Calculated properties

compound  method  remark  result  observed
Cu(001) on ZrO2-ended BaZrO3(001) (cubic perovskite structure)  r2SCAN+rVV10 with HSE06 band edges  -  electron barrier 1.43 eV  -
Pm-3m Ti3AlN(110) on I-42d ZnSnAs2(110)  r2SCAN+rVV10 with HSE06 band edges  this method failed a lab check: a barrier's change between two metals on one substrate  electron barrier 0.42 eV; hole barrier 0.23 eV  -
Fm-3m Th(111) on I41/amd HfSiO4(110)  r2SCAN+rVV10 with HSE06 band edges  this method failed a lab check: a barrier's change between two metals on one substrate  electron barrier 1.91 eV; hole barrier 5.38 eV  -
MgAu/BAs(001) stack  r2SCAN with HSE06 band edges  this method failed its lab check  electron barrier 1.44 eV; hole barrier 0.32 eV  -
Fm-3m ZrN(100) on Pnma NaMgF3(101)  r2SCAN+rVV10 with HSE06 band edges  this method failed a lab check: a barrier's change between two metals on one substrate  electron barrier 2.02 eV; hole barrier 7.58 eV  -
Mn2Ga5/6H-SiC(0001) stack  r2SCAN with HSE06 band edges  this method failed its lab check  electron barrier 0.97 eV; hole barrier 1.94 eV  -
NiSi2(111)/ML arsenene junction  r2SCAN+rVV10 with HSE06 band edges  the sheet didn't stay whole; this method failed a lab check: a barrier's change between two contacts, against spectra  electron barrier 0.892 eV; hole barrier 1.213 eV  -
LaPd5/3C-SiC(001) stack  r2SCAN with HSE06 band edges  this method failed its lab check  electron barrier 0.70 eV; hole barrier 1.52 eV  -
Ru(10-10) on top of SrTiO3(100)  r2SCAN+rVV10 with HSE06 band edges  this method failed a lab check: a barrier's change between two metals on one substrate  electron barrier 0.65 eV; hole barrier 2.69 eV  Ru on SrTiO3: Schottky barrier for electrons = 1.5 eV (film, approximate, internal photoemission)
RuO2(110) on top of RuTe2(100)  r2SCAN+rVV10 with HSE06 band edges  this method failed a lab check: a barrier's change between two metals on one substrate  electron barrier -0.25 eV; hole barrier 0.95 eV  -
NbGa3(001) on top of InP(100)  r2SCAN+rVV10 with HSE06 band edges  this method failed a lab check: a barrier's change between two metals on one substrate  electron barrier 0.60 eV; hole barrier 0.78 eV  -
Nb3Sn(100) on top of Bi2MoO6(100)  r2SCAN+rVV10 with HSE06 band edges  this method failed a lab check: a barrier's change between two metals on one substrate  electron barrier 0.25 eV; hole barrier 2.79 eV  -